DFT results

At the PET-MAD-S 1.6 (machine-learned potential) level, Te<sub>2</sub>V<sub>2</sub>O<sub>9</sub> (Fdd2) (+1% biaxial strain in the (001) plane) shows an energy relative to the unstrained structure of 0.664 meV/atom and a mean in-plane normal stress in the tension-positive convention of 0.769 GPa.
At the PET-OMat-S+D3(BJ) (machine-learned potential) level, SnPtS<sub>4</sub> (P3m1) (-2.4% uniaxial strain along [11-20]) shows an energy relative to the unstrained structure of 5.188 meV/atom and a uniaxial stress (tension positive) of -3.387 GPa.
At the MACE-MPA-0 (machine-learned potential) level, ordered In<sub>0.5</sub>Ga<sub>0.5</sub>FeO<sub>3</sub> (P-3m1) (+0.75% biaxial strain in the (10-10) plane) shows an energy relative to the unstrained structure of 0.680 meV/atom and a mean in-plane normal stress in the tension-positive convention of 1.237 GPa.
According to PET-OMat-S (machine-learned potential), TaVO<sub>5</sub> (P2<sub>1</sub>/m) (-3% biaxial strain in the (010) plane) has an energy relative to the unstrained structure of 21.25 meV/atom and a mean in-plane normal stress in the tension-positive convention of -9.667 GPa.
At the DFT (PBE) level, β-Ga<sub>2</sub>Se<sub>3</sub> (Cc) (-1% biaxial strain in the (100) plane) shows an energy relative to the unstrained structure of 1.520 meV/atom and a mean in-plane normal stress in the tension-positive convention of -0.758 GPa.
According to MACE-MPA-0 (machine-learned potential), Fe<sub>2</sub>CoNi<sub>2</sub> (R-3m) (+1.5% biaxial strain in the (0001) plane) has an energy relative to the unstrained structure of 5.611 meV/atom and a mean in-plane normal stress in the tension-positive convention of 5.057 GPa.
According to MACE-MPA-0 (machine-learned potential), HfNb5N6 (P-6m2) (+2.4% uniaxial strain along [11-20]) has an energy relative to the unstrained structure of 8.648 meV/atom and a uniaxial stress (tension positive) of 10.47 GPa.
At the PET-OMat-S (machine-learned potential) level, ZrVTe<sub>8</sub> (P422) (+1% uniaxial strain along [110], other dimensions held) shows an energy relative to the unstrained structure of 0.593 meV/atom and a uniaxial stress (tension positive) of 0.606 GPa.
At the DFT (PBEsol) level, CoCu (P-6m2) (+2.25% biaxial strain in the (10-10) plane, other dimensions held) (remark: doubtful) shows an energy relative to the unstrained structure of 12.60 meV/atom.
At the MACE-MPA-0 (machine-learned potential) level, an ultrathin sheet of ordered W<sub>0.5</sub>Mo<sub>0.5</sub>S<sub>2</sub> (+1.5% uniaxial strain along a shortest lattice vector) shows an energy relative to the unstrained structure of 2.924 meV/atom and a uniaxial membrane stress (negative in compression) of 2.076 N/m.
At the PET-OMAD-S (machine-learned potential) level, ordered Ga<sub>1.5</sub>Al<sub>0.5</sub>O<sub>3</sub> (R3) (+0.8% biaxial strain in the (0001) plane) shows an energy relative to the unstrained structure of 1.717 meV/atom and a mean in-plane normal stress in the tension-positive convention of 3.589 GPa.
At the DFT (PBE) level, Pb8SeTe7 (C2/m) (+1.6% uniaxial strain along [010], other dimensions held) shows an energy relative to the unstrained structure of 1.859 meV/atom and a uniaxial stress (tension positive) of 1.071 GPa.
At the CHGNet 0.3.0 (machine-learned potential) level, ScGaO<sub>3</sub> (R32) (-1% biaxial strain in the (0001) plane) shows an energy relative to the unstrained structure of 2.327 meV/atom and a mean in-plane normal stress in the tension-positive convention of -3.332 GPa.
According to GFN1-xTB (tight binding), an ultrathin sheet of MoSe<sub>2</sub> (+2.4% uniaxial strain in its plane, at right angles to a shortest lattice vector) has an energy relative to the unstrained structure of 4.103 meV/atom and a uniaxial membrane stress (negative in compression) of 1.633 N/m.
At the DFT (PBEsol) level, rhombohedral Sb (R-3m) (-1% biaxial strain in the (0001) plane) shows an energy relative to the unstrained structure of 1.979 meV/atom and a mean in-plane normal stress in the tension-positive convention of -0.993 GPa.
At the PET-OMat-S (machine-learned potential) level, TaP (P-6m2) (-1.2% biaxial strain in the (0001) plane) shows an energy relative to the unstrained structure of 4.844 meV/atom and a mean in-plane normal stress in the tension-positive convention of -4.137 GPa.